1. low-density non-crystalline InGaZnO4 (mass density 4.75 g/cm³), O atom (bonded to 2 In and 1 Ga; 3.98 Å from the defect) at interstitial H (charge +1; as a hydroxyl; nearest metals Zn at 2.4 Å, Ga at 2.5 Å, Ga at 2.6 Å, In at 2.8 Å and In at 3.0 Å): DFT (r2SCAN) (remark: not checked against measurements; a learned potential made the glass; includes a lasting rearrangement of the glass; without the cell's charged background, about 0.2 eV higher per unit of positive charge; with the core hole its sign may differ) initial-state O 1s binding-energy shift (relative to its element's mean in the defect-free film) -0.31 eV, initial-state O 1s binding-energy shift (relative to the same atom without the defect) 0.03 eV